## orthorhombic magnesium arsenide (Mg3As2) in Fdd2, orthorhombic, carriers: both
HSE06 with spin-orbit coupling where it matters, at 300 K results
density-of-states mass of the electrons in HSE06: 0.45 mₑ
density-of-states mass of the holes in HSE06: 0.55 mₑ

## trigonal indium zirconium sulfide (In2ZrS5) in P-3m1, trigonal
HSE06 with spin-orbit coupling where it matters, at 300 K results
density-of-states mass of the electrons in HSE06: 1.89 mₑ

## Li2TiS3 in C2/m
HSE06 with spin-orbit coupling where it matters, at 300 K results
density-of-states mass of the electrons in HSE06: 1.52 mₑ

## orthorhombic hafnium tin sulfide (HfSn2S4) in Pnma, orthorhombic, carriers: electrons
HSE06 with spin-orbit coupling where it matters, at 300 K results
density-of-states mass of the electrons in HSE06: 2.38 mₑ

## HgGa2Si6Se2 in R-3m
HSE06 with spin-orbit coupling where it matters, at 300 K results
density-of-states mass of the electrons in HSE06: 1.46 mₑ

## trigonal strontium cadmium oxide (SrCdO2) in P3m1, trigonal
HSE06 with spin-orbit coupling where it matters, at 300 K results
density-of-states mass of the electrons in HSE06: 0.33 mₑ

## rhombohedral AlGeTe in R-3m, rhombohedral
HSE06 with spin-orbit coupling where it matters, at 300 K results
density-of-states mass of the electrons in HSE06: 0.14 mₑ

## cubic zinc oxide (ZnO) in F-43m, cubic
HSE06 with spin-orbit coupling where it matters, at 300 K results
density-of-states mass of the electrons in HSE06: 0.25 mₑ

## trigonal Ga2Ge2HgSe2Si4 in P-3m1, trigonal
HSE06 with spin-orbit coupling where it matters, at 300 K results
density-of-states mass of the electrons in HSE06: 0.60 mₑ

## ilmenite-type zinc metatitanate in R-3, rhombohedral, carriers: electrons
HSE06 with spin-orbit coupling where it matters, at 300 K results
density-of-states mass of the electrons in HSE06: 12.05 mₑ

## orthorhombic ClISn in Pnma, orthorhombic, carriers: electrons
HSE06 with spin-orbit coupling where it matters, at 300 K results
density-of-states mass of the electrons in HSE06: 2.46 mₑ

## cubic NaSbSe2 in Fd-3m, cubic, carriers: both
HSE06 with spin-orbit coupling where it matters, at 300 K results
density-of-states mass of the electrons in HSE06: 1.34 mₑ
density-of-states mass of the holes in HSE06: 7.61 mₑ